Simulation summary

With DFT (r2SCAN), we obtain for an O atom (bonded to 1 In, 1 Ga and 2 Zn; 3.83 Å from the defect) at an O vacancy holding one H (charge -1; as H on metal; the missing O was bonded to 2 In, 1 Ga and 1 Zn; nearest metals In at 1.3 Å, In at 2.1 Å, Ga at 2.3 Å, Zn at 2.7 Å and Ga at 3.4 Å) in a-InGaZnO4 obtained at a quenching rate of 3 K ps⁻¹ (remark: not checked against measurements; a learned potential made the glass; metals trap two of the electrons, and in HSE06 such forms are almost never as stable as charge +1; without the cell's charged background, about 0.2 eV higher per unit of positive charge; with the core hole its sign may differ) an initial-state O 1s binding-energy shift (relative to its element's mean in the defect-free film) of 0.38 eV and an initial-state O 1s binding-energy shift (relative to the same atom without the defect) of 0.09 eV.